Calculated properties

Formula, Space group, Case, Method, Remark, Result
AgAs₃Sn₂, Cc, -, r2SCAN+rVV10, -, volume 27.4 Å³ per atom
CdInSbTe(010) surface, Pmn2₁, against: water, "band alignment (HSE06, as a correction to r2SCAN+rVV10)", -, margin for making hydrogen at pH 7 by HSE06 0.06 eV; margin for making oxygen at pH 7 by HSE06 -0.25 eV; limiting margin for splitting neutral water by HSE06 at the most stable face -0.25 eV
Ag8Cu8Hg7MnGe8S32, I-4, -, HSE, -, computed band gap 1.11 eV
Bi₂O₂Se, I4/mmm, selenium-site vacancy, a hydrogen-like model (on r2SCAN's band mass), a hydrogen-like estimate, "defect's donor level, below the conduction-band bottom 0.00 eV; defect's deepest level, from the nearer band edge 0.00 eV"
BeGeAsP, Cc, -, r²SCAN, -, volume 18.6 Å³ per atom
Ag₂SiTe₄Zn, I4̄2m, -, HSE, -, computed band gap 0.96 eV
zircon-type AsO₄Sc, -, -, r2SCAN+rVV10, -, formation energy -2.53 eV per atom
Zr13Zn2, P-1, (-211) surface, r²SCAN, -, surface energy 1.69 J/m²
FeLi₄NbO₁₂W₂, P1, -, r2SCAN+U, -, formation energy -2.38 eV per atom
La4Zn3O9, C2/c, -, r²SCAN, -, density 5.55 g/cm³; energy above competing phases 171 meV/atom; cohesive energy 5.60 eV/atom
AlCsTe₃, P2₁/c, -, r2SCAN+rVV10, -, bulk modulus 13 GPa
NSc₄Sn₂, I4/mmm, -, r²SCAN, -, elongation of the equilibrium shape 1; flatness of the equilibrium shape 1.695; share of the equilibrium shape on its main form of face 42 %; mean surface energy of the equilibrium shape 1.03 J/m²; formation energy of a 5 nm particle -0.969 eV per atom; sphericity of the equilibrium shape 0.86
orthorhombic BCr₂(133) surface, -, -, r²SCAN, -, surface energy 3.16 J/m²
InScTe₂, R3̄m, -, r2SCAN+rVV10, -, density 5.70 g/cm³; energy above competing phases 20 meV/atom; cohesive energy 3.94 eV/atom; states at Fermi level 0.13 per eV per atom
Ca₂Nb₂O₇, P2₁/c, -, r²SCAN, -, net magnetic moment 0.00 μB per atom
tetragonal Na₂S₄SnZn, -, -, r²SCAN, -, volume 24.5 Å³ per atom